PBE0-D3(BJ)//ωB97X-D3(BJ) predicts that the gas-phase DEA pathway of In(NCO)3 with In(NCO)2⁻ as the ionic fragment and NCO as the neutral fragment (remark: not checked against measurements) has a thermochemical reaction threshold ΔE(0 K) of 0.00 eV.